Simulation summary

Calculations on the elementary step CH$_{2}$NC(CH$_{3}$)NC* + * → CHNC(CH$_{3}$)NC* + H* on Ir(111) with RPBE//rev-vdW-DF2 yield an intrinsic activation energy of the surface step, from the adsorbed reactant of 0.56 eV.

With RPBE//rev-vdW-DF2, we obtain for RuH$_{2}$(PF$_{3}$)(ads) → RuH$_{2}$(ads) + PF$_{3}$(ads) on Ru(0001) (remark: an earlier saddle may be higher) an intrinsic activation energy of the surface step, from the adsorbed reactant of 0.32 eV.

Calculations on HCO(ads) → CO(ads) + H(ads) on Al-terminated Al$_{3}$Ta(110) with rev-vdW-DF2 (remark: this method missed its lab check) yield an intrinsic activation energy of the surface step, from the adsorbed reactant of 1.06 eV.

Calculations on cyclo[CH$_{2}$CH$_{2}$CH$_{2}$CHCH](ads) → cyclo[CH$_{2}$CH$_{2}$CHCHCH](ads) + H(ads) over Al-terminated Al$_{3}$Ti (110) with rev-vdW-DF2 (remark: this method missed its lab check) yield an intrinsic activation energy of the surface step, from the adsorbed reactant of 1.06 eV and an E$_{a}$,app (from the gas-phase reactant) of 0.53 eV.